Computed values

A neutral tungsten antisite on the tellurium site (next to 3 Mo) in WMoSe3Te (P3m1) (supercell of 36 atoms) was studied in PBE (remark: doubtful: the moment doesn't fit the electron count, so bands are partly filled on this k-mesh), where its total magnetic moment per cell equals 1.25 Bohr magnetons and its largest atomic spin magnetic moment equals 0.745 Bohr magnetons.

A neutral Mg vacancy (site 2 of 3) in Mg5ZnO6 (C2/m) (36-atom cell) was studied in PBEsol+D3(BJ), where its total magnetic moment per cell equals 2 Bohr magnetons and its largest atomic spin magnetic moment equals 0.293 Bohr magnetons.

Si substituting for Ga (site 1 of 5) in Ga5P2As3 (Cm) (1 in 15) was studied in PBEsol (remark: doubtful), where its total magnetic moment per cell equals 0.408 Bohr magnetons and its largest atomic spin magnetic moment equals 0.027 Bohr magnetons.

Within LDA, a neutral Al vacancy (site 2 of 3) in Al2O3 (R-3) (40-atom cell) is found to have a total magnetic moment per cell of 3 Bohr magnetons and a largest atomic spin magnetic moment of 0.256 Bohr magnetons.

Cl substituting for O in rutile TiO2 (P42/mnm) (1 in 16) was studied in LDA (remark: doubtful), where its total magnetic moment per cell equals 0.486 Bohr magnetons and its largest atomic spin magnetic moment equals 0.162 Bohr magnetons.

Within LDA, a neutral tin interstitial in stannite-type CCoTS (supercell of 32 atoms) (remark: doubtful: the moment doesn't fit the electron count, so bands are partly filled on this k-mesh) is found to have a total magnetic moment per cell of 2.216 Bohr magnetons and a largest atomic spin magnetic moment of 1.559 Bohr magnetons.

A neutral missing gallium atom (3-fold site) in Ga2CS (R3m) (supercell of 28 atoms) was studied in LDA, where its total magnetic moment per cell equals 2.946 Bohr magnetons and its largest atomic spin magnetic moment equals 0.761 Bohr magnetons.

Lead on the aluminum site (site 1 of 3) in ordered Al1.5Ga0.5O3 (Cm) (substitution level 1/9) was studied in r2SCAN, where its total magnetic moment per cell equals 1 Bohr magnetons and its largest atomic spin magnetic moment equals 0.155 Bohr magnetons.

Within r2SCAN, bismuth on the lead site in a sheet of lead(II) iodide (PbI2) (substitution level 1/12) is found to have a total magnetic moment per cell of 1 Bohr magnetons and a largest atomic spin magnetic moment of 0.396 Bohr magnetons.

A neutral missing indium atom in Sc2InN3 (P-3m1) (supercell of 48 atoms) was studied in HSE03 (remark: doubtful), where its total magnetic moment per cell equals 1.007 Bohr magnetons.

Barium on the rubidium site in RbMo3Te3 (P63/m) (substitution level 1/4) was studied in PBEsol (remark: doubtful), where its total magnetic moment per cell equals 0.900 Bohr magnetons.

Within mBJ, Ge substituting for Al in Al2AsP (P-4m2) (1 in 16) (remark: doubtful: the moment doesn't fit the electron count, so bands are partly filled on this k-mesh) is found to have a total magnetic moment per cell of 0.854 Bohr magnetons and a largest atomic spin magnetic moment of 0.134 Bohr magnetons.

Ga substituting for Ge (6-fold site) in MgGeO3 (Cm) (16.7% Ga) was studied in BLYP+D3(BJ) (remark: doubtful: the moment doesn't fit the electron count, so bands are partly filled on this k-mesh), where its total magnetic moment per cell equals 0.658 Bohr magnetons and its largest atomic spin magnetic moment equals 0.320 Bohr magnetons.

N substituting for O in Zn4SO3 (P-43m) (1 in 12) was studied in AM05 (remark: doubtful: the moment doesn't fit the electron count, so bands are partly filled on this k-mesh), where its total magnetic moment per cell equals 0.647 Bohr magnetons and its largest atomic spin magnetic moment equals 0.194 Bohr magnetons.

Within SCAN, a neutral missing sodium atom in ilmenite sodium antimonate (supercell of 40 atoms) is found to have a total magnetic moment per cell of 1 Bohr magnetons and a largest atomic spin magnetic moment of 0.103 Bohr magnetons.

Within PBE, carbon on the nitrogen site (site 2 of 4) in α-silicon nitride (substitution level 1/16) (remark: doubtful) is found to have a total magnetic moment per cell of 0.500 Bohr magnetons and a largest atomic spin magnetic moment of 0.116 Bohr magnetons.